Simulation summary

[r2SCAN+rVV10] Cs2TaNiAs2 (P-4m2): bulk modulus = 17 GPa
[HSE06 hybrid DFT] KTlTa2Te2O12 (Imm2): calculated band gap = 4.24 eV
[r2SCAN+rVV10] RbHf12B16Bi7 (P3m1): bulk modulus = 58 GPa
[r2SCAN meta-GGA] Ni24Pt7AuGe30SiB (P1), (100) surface, non-spin-polarized: surface energy = 1.63 J/m²